DFT results

Task: estimate the PET-OMAD-S (machine-learned potential) result for ZrTi4Nb3N8 (R3m) (+3% strain applied along the [0001] axis).
Answer: volume 10.2 Å³/atom

Q: What does PET-OMAD-S (machine-learned potential) give for In2CS (P3m1)?
A: The volume is 20.6 Å³/atom.

Q: What does DFT (LDA) give for WO2Cl (P4/mmm)?
A: The volume is 16.9 Å³/atom.

Task: estimate the DFT (PBE) result for WPBi (Pmn21).
Answer: volume 21.4 Å³/atom